First-principles data

When the decomposition of adsorbed Rh(cyclo[C(CHCH3)CHCHCHCH])(1,5-cyclooctadiene) to adsorbed Rh(1,5-cyclooctadiene) and adsorbed cyclo[C(CHCH3)CHCHCHCH] on the (211) surface of rhodium (cod: 1,5-cyclooctadiene) is calculated with harmonic transition-state theory on optB88-vdW//rev-vdW-DF2 (remark: the same calculation in rev-vdW-DF2 missed its lab check on barriers; a bond is so stretched that an adsorbate may be little more than its pieces; an adsorbate's ring lies on the surface, and has nearly left its metal), the log10 kf(200 °C) in s⁻¹ is 8.9, the log10 kf(300 °C) in s⁻¹ is 9.5 and the log10 kf(400 °C) in s⁻¹ is 10.0.
We ran harmonic transition-state theory on r2SCAN+rVV10//rev-vdW-DF2 on the SiH(CH3)3* → SiH(CH3)2* + CH3* step on acac-precovered Ru(0001) (2.5 acac nm⁻²) (1.59 nm² cell, acac: acetylacetonate) (remark: the same calculation in rev-vdW-DF2 missed its lab check on clean surfaces' barriers; the saddle has no imaginary mode on a rigid slab; DFT didn't follow the whole path; an earlier saddle may be higher; may be too fast, as any rise to the separated fragments isn't counted) and found that its log10 kf(200 °C) in s⁻¹ is 5.3, its log10 kf(300 °C) in s⁻¹ is 6.1 and its log10 kf(400 °C) in s⁻¹ is 6.6.
When the reaction Mo((CH3)3CN)2(N(CH3)2)2* → Mo((CH3)3CN)(N(CH3)2)2* + (CH3)3CN* on Mo(110) precovered with 9.1 CO per nm² (lateral cell area: 1.75 nm²) is calculated with harmonic transition-state theory on optB88-vdW//rev-vdW-DF2 (remark: the same calculation in rev-vdW-DF2 missed its lab check on clean surfaces' barriers; the barrier may be far too high, as the path may not begin at the reactant's lowest pose; the layer rearranges into a higher form than its reference, and a lower one may exist; only an estimate, as no saddle converged; may be too fast, as any rise to the separated fragments isn't counted), the log10 kf(200 °C) in s⁻¹ is -28.4, the log10 kf(300 °C) in s⁻¹ is -21.8, the log10 kf(400 °C) in s⁻¹ is -17.2 and the log10 of the reactive uptake coefficient at 300 °C, excluding site blocking by the layer is -31.6.
When the reaction Ir(MeCp)(cod)* → Ir(MeCp)* + cod* on Ir(111) precovered with 1.2 (MeCp) per nm² (1.61 nm² cell, cod: 1,5-cyclooctadiene) is calculated with harmonic transition-state theory on r2SCAN+rVV10//rev-vdW-DF2 (remark: the same calculation in rev-vdW-DF2 missed its lab check on clean surfaces' barriers; a lower path, on which other bonds change too, may exist; DFT didn't follow the whole path; may be too fast, as any rise to the separated fragments isn't counted), the log10 kf(200 °C) in s⁻¹ is -7.4, the log10 kf(300 °C) in s⁻¹ is -3.8, the log10 kf(400 °C) in s⁻¹ is -1.2 and the log10 of the reactive uptake coefficient at 300 °C, excluding site blocking by the layer is -9.1.